DFT results

Compound & Case & Method & Remark & Relaxation volume (charge -1, Fermi level at the valence band top) [Å³] & Relaxation volume (charge -1, Fermi level at the conduction band bottom) [Å³] & Slope of the formation energy with tensile biaxial strain in the (001) plane (charge -1, Fermi level at the valence band top) [meV/%] & Slope of the formation energy with tensile strain under uniaxial stress along [100] (charge -1, Fermi level at the valence band top, minimum over orientations) [meV/%] & Slope of the formation energy with tensile strain under uniaxial stress along [100] (charge -1, Fermi level at the valence band top, maximum over orientations) [meV/%] \\
\hline
A-type La$_2$O$_3$ & zirconium atom occupying a lanthanum lattice site, most favourable atomic arrangement for each defect charge & DFT (r2SCAN) & not checked against measurements & -2.9 & -3.2 & -26 & -60 & 23 \\